compound, space group, method, shear modulus [GPa], Young's modulus of elasticity [GPa], expt.
Ti3Pt4Sb4, "I-42m, No. 121", r2SCAN+rVV10, 51, 136, -
Cu7Se4, P-43m, DFT-LDA, 14, 40, -
Cu2Mg5NiO8, "P4/mmm, No. 123", r2SCAN+U, 109, 272, -
KNaZn2P2, "P-3m1, No. 164", r2SCAN+rVV10, 33, 79, -
Ba3SbTe, "P3m1, No. 156", r2SCAN+rVV10, 7, 18, -
Zr3Sn2C2, "R-3m, No. 166", r2SCAN meta-GGA, 85, 211, -
CoRh2Zn, "Fm-3m, No. 225", r2SCAN meta-GGA, 80, 213, -
Sc2NSe, "R-3m, No. 166", r2SCAN meta-GGA, 94, 228, -
BaIrZn2, "Cmcm, No. 63", r2SCAN meta-GGA, 20, 54, -
Li2ZnO2, "P63/mmc, No. 194", r2SCAN+rVV10, 56, 145, -
NaLi5Ga7AlSb2Te12, "P1, No. 1", r2SCAN meta-GGA, 17, 43, -
Hf2MnAl3, "R-3m, No. 166", r2SCAN meta-GGA, 99, 233, -
MgNiAl6V8O32, R3, r2SCAN+rVV10, 44, 106, -
Na6LiAl3Ge2O12, Pc, r2SCAN meta-GGA, 36, 93, -
KMn2N2, "I4/mmm, No. 139", r2SCAN meta-GGA, 23, 60, -
Sc2TaAlC2, "P63/mmc, No. 194", r2SCAN meta-GGA, 100, 242, -
Cs6W2O9, "Fm-3m, No. 225", r2SCAN meta-GGA, 7, 19, -
KTi3N4, "R-3m, No. 166", DFT (PBEsol), 119, 294, -
tricopper arsenide, "I-43d, No. 220", r2SCAN meta-GGA, 42, 112, -
CuGaSi2O6, C2/c, r2SCAN meta-GGA, 28, 64, -
Y3SiN4H, I4/mcm, r2SCAN meta-GGA, 117, 285, -
Mg2Ge3O8, "P4332, No. 212", r2SCAN meta-GGA, 63, 167, -
epsilon-bismuth(III) oxide, "Pccn, No. 56", r2SCAN meta-GGA, 26, 59, "Bi2O3 (β (tetragonal)): Young's modulus = 90 GPa (490 nm film on fused quartz, (021) oriented, nanoindentation)"
Mn2GeO4, Pbam, r2SCAN+U, 73, 194, -
Ra2Pa2O7, Imma, r2SCAN meta-GGA, 50, 131, -
Li2AlNbO4, "P63/mmc, No. 194", r2SCAN meta-GGA, 111, 271, -
Cu3PTe4, "I-42m, No. 121", r2SCAN+rVV10, 26, 68, -
D022 NbPd3, "I4/mmm, No. 139", r2SCAN meta-GGA, 87, 229, -
Zn7Ge(SH)12F4, C2, r2SCAN meta-GGA, 7, 18, -
V5Mn4Fe, "R-3m, No. 166", r2SCAN meta-GGA, 83, 191, -
LiBaGa3N4, "P42/m, No. 84", r2SCAN+rVV10, 80, 200, -
Ac3O4, "P-31m, No. 162", r2SCAN meta-GGA, 31, 84, -